With r2SCAN+rVV10, we obtain for O2 adsorbed on bare NiO(100) (coverage 0.73 per nm², intact) (remark: no Hubbard U) a shortest bond from adsorbate O to surface Ni of 1.96 Å and a largest change in O-O bond length on adsorption of 0.026 Å.